At the PET-OMAD-S (machine-learned potential) level, ordered In₀.₅Ga₀.₅P₀.₅As₀.₅ [P3m1, No. 156] (-0.8% isotropic strain within the (101̄0) plane) shows a cell volume per atom of 23.8 A^3/atom.
According to BEEF-vdW, SeTe₂ [P6₃mc, No. 186] (under an applied pressure of 6 GPa) has a lowest zone-center optical phonon frequency (negative if imaginary) of 32.73 cm⁻¹.